{"compound": "monoclinic ZrTaC", "space_group": "P2/m", "method": "mBEEF", "density of states within about 0.4 eV of the Fermi level [states/eV per atom]": 0.614}
{"compound": "trigonal CoNiCuAl2", "space_group": "P3m1", "system": "Au-on-Cu substitution, 1 in 6", "method": "SCAN+rVV10", "density of states within about 0.4 eV of the Fermi level [states/eV per atom]": 0.573}
{"compound": "triclinic Sc5SbTe5", "space_group": "P-1", "system": "neutral Te vacancy defect (site 3 of 3), 33-atom cell", "method": "LDA", "density of states within about 0.4 eV of the Fermi level [states/eV per atom]": 0.543}
{"compound": "trigonal TaCo2P2", "space_group": "P-3m1", "system": "As-on-P substitution, 1 in 12", "method": "optB88-vdW", "density of states within about 0.4 eV of the Fermi level [states/eV per atom]": 0.594}